First-principles data

With HSEsol, we obtain for Cs₂GaH₃ [P6₃mc, hexagonal] a calculated band gap of 2.52 eV.
Calculations on LiMg2InSe4 [Pmn21] with r²SCAN+rVV10 yield a net magnetic moment of 0.00 μB/atom.
With r²SCAN, we obtain for As₃CrCs₃Mn₂ [Cmme, orthorhombic] a formation energy of -0.56 eV/atom.
With GGA-PBE, we obtain for Fe₅Rh₉Sn₅ [I4̄, tetragonal] a volume of 15.7 Å³/atom.
Calculations on TiAl3-type InPd₃ [I4/mmm, tetragonal] with r²SCAN yield a density of 11.27 g/cm³, an energy above competing phases of 6 meV/atom, a cohesive energy of 4.17 eV/atom and a states at Fermi level of 0.34 per eV per atom.
With r²SCAN, we obtain for MgO₆Sc₂Si [P2₁/c, monoclinic] a density of 4.20 g/cm³, an energy above competing phases of 89 meV/atom and a cohesive energy of 6.53 eV/atom.
Calculations on CoCs₃FeO₅ [Pm, monoclinic] with r²SCAN+U yield a density of 4.52 g/cm³ and an energy above competing phases of 39 meV/atom.
Calculations on TlLuF6 [P21/m] with r²SCAN yield a volume of 12.1 Å³/atom.
With HSE, we obtain for PdSe₂Tl₂ [Pbam, orthorhombic] a calculated band gap of 0.10 eV.
With r²SCAN, we obtain for AcMn₇O₁₂ [Im3̄, cubic] a volume of 10.5 Å³/atom.
Calculations on NaSrAs [P-62m] with GGA-PBE yield a calculated band gap of 0.80 eV.
With GGA-PBE, we obtain for ZrAs [Pnma] a net magnetic moment of 0.00 μB/atom.